Simulation summary

Q: What does DFT (PBE) give for the (11-20) surface of rhombohedral thallium indium phosphide TlInP2 in R3m, No. 160 (film thickness 4.3 Å)?
A: The computed band gap is 1.38 eV.

Task: estimate the DFT (PBEsol) result for the (110) surface of BC8 tin (H-passivated thin film, t = 5.6 Å).
Answer: valence band maximum below the vacuum level 4.78 eV

Task: estimate the DFT-LDA result for Cu substituting for Ni in α-NiS in P63/mmc (16.7% Cu).
Answer: mean density of states in a window of roughly ±0.4 eV centred on E_F 0.649 states/eV per atom

Q: What does HSEsol give for a sheet of WSeTe in P63mc (3 layers)?
A: The computed min. direct gap is 0.822 eV.

Task: estimate the DFT (PBE) result for the (010) surface of TaWO4 in Cmmm (3.6 Å film).
Answer: WF 5.09 eV

Q: What does r2SCAN+D3(BJ) give for a two-dimensional (2D) nanosheet of BiSbSeTe2 (remark: doubtful)?
A: The valence band maximum below the vacuum level is 5.47 eV.

Q: What does optB88-vdW give for a slab model of the (0001) surface of iron (slab thickness of about 10 Å) (remark: doubtful)?
A: The mean density of states in a window of roughly ±0.2 eV centred on E_F is 1.734 states/eV per atom.

Task: estimate the r2SCAN+D3(BJ) result for a two-dimensional (2D) nanosheet of monoclinic HfSSe in C2/m, No. 12 (2L).
Answer: mean distance to the closest neighbouring atom 2.577 Å, separation of the outermost nuclei along the surface normal 9.321 Å and average spacing between adjacent layers 6.117 Å